DFT results

crystal  space group  system  method  remark  result
amorphous InGaZnO4 of low density (5.53 g/cm³)  -  O atom (bonded to 1 In and 2 Ga; 2.70 Å from the defect) at interstitial H (charge -1; as a hydroxyl; nearest metals Ga at 2.4 Å, In at 2.6 Å, In at 2.8 Å, Ga at 2.8 Å and In at 2.8 Å)  r2SCAN  such values missed their lab check; a learned potential made the glass; the structure isn't a minimum in HSE06; metals trap two of the electrons, and in HSE06 such forms are almost never as stable as charge +1; includes a lasting rearrangement of the glass  ¹⁷O NMR quadrupolar coupling parameter C_Q 5.72 MHz; EFG asymmetry parameter η 0.28
B4 C1  Cm, monoclinic  Al interstitial, in the growth that favours it most, with chemical potentials relative to the elements of -0.17 eV for Al  r²SCAN with HSE06 band edges  a lower state may be missing; not checked against measurements  formation energy E_f of the defect with charge +2 for a Fermi level at the top of the valence band 2.29 eV; formation energy E_f of the defect with charge +1 for a Fermi level at the top of the valence band 4.00 eV; formation energy E_f of the defect with charge 0 for a Fermi level at the top of the valence band 6.67 eV; formation energy E_f of the defect with charge -1 for a Fermi level at the top of the valence band 9.27 eV; formation energy E_f of the defect with charge -2 for a Fermi level at the top of the valence band 12.58 eV; formation energy E_f of the defect with charge -3 for a Fermi level at the top of the valence band 16.61 eV
amorphous InGaZnO_x (In/Ga/Zn molar ratio 1/2/1)  -  Zn atom (bonded to 5 O; 3.59 Å from the defect) at an O vacancy holding two H (charge 0; as two H on metals; the missing O was bonded to 1 In, 2 Ga and 1 Zn; nearest metals Zn at 1.9 Å, Ga at 2.0 Å, In at 2.2 Å, Ga at 3.0 Å and Ga at 3.2 Å)  r2SCAN  not checked against measurements; a learned potential made the glass; includes a lasting rearrangement of the glass; with the core hole its sign may differ  initial-state zinc 1s core-electron binding energy minus its mean value in the film without defects -0.34 eV; Zn 1s BE shift (initial state only, same atom, defective minus pristine) -0.18 eV
5-layer WSe2 slab with the stacking sequence AbA-CaC-AcA-CaC-AbA  -  sites lettered from the bottom, anions in capitals  LDA  not checked against measurements  lattice const. (fixed to the 1L value) 3.252 angstrom; electrostatic potential jump from the vacuum below to the vacuum above 0.0 mV; vertical 2D polarization (up is positive) 0.000 pC/m
Mo((CH3)3CN)(N(CH3)2) adsorbed on Mo(321)  -  -  rev-vdW-DF2  this method missed its lab check; a ligand is bound by another atom than usual  formation energy relative to Mo(s), CH4(g), NH3(g) and H2(g) 1.64 eV
amorphous HfO2 film surface with an areal OH density of 6.7/nm²  -  reaction [C6H6N]* + HfCl4 → Cl* + [C6H6N]HfCl3 at a full inhibitor layer of aniline (bound by aniline + OH* → C6H6N* + H2O; 4.2 per nm²), less one molecule per cell,, 1.19 nm² cell  ωB97M-V//r²SCAN+rVV10  not checked against measurements; from a constrained structure, not a true saddle; one patch of a glass that a learned potential made; the products lie above the transition state  ETS relative to the separated reactants -0.45 eV
amorphous Ga-Zn-O with Ga:Zn = 1:2  -  Zn atom (neighbours O at 1.91, 1.92, 1.95 and 2.12 Å; nearest metal Zn at 2.75 Å), defect-free, quenched sample 2  HSE06 ΔSCF on r²SCAN geometries  not checked against measurements; a learned potential made the glass  Zn 2p core-level binding energy shift relative to the Zn average in the defect-free film -0.03 eV
the reaction ScCp2Cl* + Al(CH3)3* → ScCp2* + Al(CH3)3Cl* on Al/Sc-terminated Al3Sc(111)  -  -  harmonic transition-state theory on r²SCAN+rVV10//rev-vdW-DF2  the same calculation in rev-vdW-DF2 missed its lab check on barriers; a lower path, on which other bonds change too, may exist; only an estimate, as no saddle converged  200 °C forward rate constant per site at unit coverages, log10(k/s⁻¹) 5.5; 300 °C forward rate constant per site at unit coverages, log10(k/s⁻¹) 6.8; 400 °C forward rate constant per site at unit coverages, log10(k/s⁻¹) 7.7
the gas-phase ion-pair formation e⁻ + HN3 → N2H⁻ (as loosely held pieces) + N⁺ + e⁻  -  parent molecule: hydrazoic acid  B2GP-PLYP-D3(BJ)//ωB97X-D3(BJ)  not checked against measurements  0 K thermochemical limit for the reaction 17.99 eV
free pair of neutral hydrogen and platinum atoms  -  lowest electronic state found  scalar-relativistic r²SCAN  -  gap from the lowest to the next electron configuration found with the atoms 0.7 Å apart 0.02 eV; gap from the lowest to the next electron configuration found with the atoms 0.8 Å apart 0.05 eV; gap from the lowest to the next electron configuration found with the atoms 0.9 Å apart 0.05 eV; gap from the lowest to the next electron configuration found with the atoms 1 Å apart 0.04 eV; gap from the lowest to the next electron configuration found with the atoms 1.1 Å apart 0.04 eV; gap from the lowest to the next electron configuration found with the atoms 1.2 Å apart 0.03 eV
free pair of neutral barium and hafnium atoms  -  lowest electronic state found, relative to the separate atoms  scalar-relativistic PBE0  not checked against measurements  interaction energy at a separation of 0.4 Å 8512.1 eV; interaction energy at a separation of 0.45 Å 5871.5 eV; interaction energy at a separation of 0.5 Å 4187.8 eV; interaction energy at a separation of 0.6 Å 2283.9 eV; interaction energy at a separation of 0.7 Å 1304.1 eV; interaction energy at a separation of 0.8 Å 773.9 eV
Si–Si bond cleavage in the SiGe cluster model SiH2(OH)-Si(GeH3)3 by HF2⁻ in aqueous solution  -  3 further explicit waters, etchant at 1 mol/L, associative path  r²SCAN-D4/SMD//B3LYP-D4  this method missed its lab check  ΔG of the product complex vs. separated reactants (25 °C) -81.2 kJ mol⁻¹
wurtzite CoO(0001) with 5.7 bridging OH per nm² (a model of cobalt's native oxide)  -  reaction [C2H3O2]* + Ru(EtCp)2 → EtCp* + [C2H3O2]Ru(EtCp)* (Ru(EtCp)2 = bis(ethylcyclopentadienyl)ruthenium) at a full inhibitor layer of acetic acid (bound by AcOH + OH* → C2H3O2* + H2O; 5.7 per nm²), 1.40 nm² cell  rev-vdW-DF2//r²SCAN+rVV10  not checked against measurements; from a constrained structure, not a true saddle; this method nearly closes the oxide's gap  ETS relative to the separated reactants 3.93 eV; transition-state energy relative to the adsorbed state 4.48 eV
otherwise H-covered Si(001)-(2×1) with SB steps (nonrebonded)  -  reaction SnH4(g) → SnH3* + H* (dissociative adsorption) at two neighbouring atoms of a step's edge (bare Si and bare Si), 4.73 nm² cell  RPBE//r²SCAN+rVV10  not checked against measurements  pre-reaction adsorption energy, negative when bound 0.20 eV; ΔE_rxn from the separated reactants to the product -1.93 eV
Mo1 Ni1 P8  P-31c, trigonal  r2SCAN structure  r2SCAN  -  a-axis ρ₀λ figure of merit in the constant-mean-free-path approximation 102 ×10⁻¹⁶ Ω m²; ρλ along the c axis at constant λ 59.5 ×10⁻¹⁶ Ω m²; ratio λ/⟨σ⟩ of mean free path to direction-averaged conductivity (constant λ) 82.5 ×10⁻¹⁶ Ω m²
free pair of neutral oxygen and cadmium atoms  -  lowest electronic state found, relative to the separate atoms  scalar-relativistic r²SCAN  not checked against measurements  interaction energy at a separation of 0.5 Å 779.5 eV; interaction energy at a separation of 0.6 Å 427.8 eV; interaction energy at a separation of 0.7 Å 244.9 eV; interaction energy at a separation of 0.8 Å 146.0 eV; interaction energy at a separation of 0.9 Å 89.12 eV; interaction energy at a separation of 1 Å 54.71 eV
gas-phase Ru(CO)2⁺ production via e⁻ + Ru(CO)2(N2) → Ru(CO)2⁺ + N2 + 2e⁻  -  -  B2GP-PLYP-D3(BJ)//ωB97X-D3(BJ)  not checked against measurements  0 K thermochemical limit for the reaction 8.75 eV
the reaction Ru(acac)3* → Ru(CH3C(O)CHC(CH2)O)(acac)2* + H* on Ru(0001) precovered with 5.0 O per nm²  -  1.59 nm² cell, acac: acetylacetonate  r²SCAN+rVV10//rev-vdW-DF2  the same calculation in rev-vdW-DF2 missed its lab check on clean surfaces' barriers  activation energy (Ea) relative to the adsorbed reactant state 0.14 eV; difference in gas-referenced transition-state energy between the covered and clean surfaces (covered − clean) 0.49 eV
initially bare (100)-oriented MgO after a surface uptake of 0.7 × 10¹⁴ HCl/cm²  -  reaction HCl(g) → HCl(surface, split or whole), 1.41 nm² cell  rev-vdW-DF2//r²SCAN+rVV10  not checked against measurements  average reaction energy from zero to this coverage -1.15 eV
H-terminated Ge(100)-(2×1) (one H per dimer atom)  -  etch step (*Ge)GeH3 + H(g) → *Ge• + GeH4(g) (H• breaking the last Ge-Ge back bond; once the site has reacted with 2 H2), 1.28 nm² cell  rev-vdW-DF2//r²SCAN+rVV10  r2SCAN+rVV10 missed its lab check on barriers; no saddle was found; semilocal DFT tends to lower or remove radicals' barriers  maximum energy increase from any state to any later state along the reaction path, counting desorption 0.27 eV
gas-phase dissociation IrMeCl2 → IrCl2 + CH3  -  -  B2GP-PLYP-D3(BJ)//ωB97X-D3(BJ)  not checked against measurements  bond dissociation energy at 0 K 2.38 eV
Si–Si bond cleavage in the SiGe cluster model SiH2(OH)-Si(SiH3)(GeH3)2 by HF2⁻ in aqueous solution  -  3 further explicit waters, etchant at 1 mol/L, associative path  ωB97M-V/SMD//B3LYP-D4  this method missed its lab check  gas-phase electronic contribution to the activation free energy at 25 °C -59.2 kJ mol⁻¹; continuum solvation contribution to the Gibbs energy of activation at 25 °C 49.5 kJ mol⁻¹; contribution of the zero-point energy change to the free energy of activation at 25 °C 2.2 kJ mol⁻¹; finite-temperature enthalpy correction to the Gibbs free energy barrier (without ZPVE) at 25 °C -0.8 kJ mol⁻¹; −TΔS‡ at 25 °C 56.5 kJ mol⁻¹
amorphous Ga-Zn oxide (Ga:Zn = 1:1)  -  Ga atom (bonded to 4 O and 1 H; to 4 O without the defect; 1.82 Å from the defect) at an O vacancy holding two H (charge 0; as two H on metals; the missing O was bonded to 2 Ga and 1 Zn; nearest metals Ga at 1.8 Å, Zn at 1.9 Å, Ga at 2.2 Å, Zn at 3.2 Å and Ga at 3.2 Å)  r2SCAN  not checked against measurements; a learned potential made the glass; with the core hole its sign may differ  initial-state gallium 1s core-electron binding energy minus its mean value in the film without defects 0.23 eV; Ga 1s BE shift (initial state only, same atom, defective minus pristine) 0.30 eV
a-Si3N4 with an areal density of 4.3 per nm² for NH2 and 4.3 per nm² for NH  -  MoO2Cl2 adsorbed on a full inhibitor layer of 1,2-ethanedithiol (bound by ethanedithiol + NH2* → C2H5S2* + NH3; 3.4 per nm²), less one molecule per cell,, 1.16 nm² cell, gas at 10 Pa  transition-state theory on rev-vdW-DF2//r²SCAN+rVV10  not checked against measurements; one patch of a glass that a learned potential made; the reference layer relaxed to a lower form; the slab has a lower form; with estimated vibrations  log10 θeq of the intact molecule at 400 °C, neglecting reactions -9.7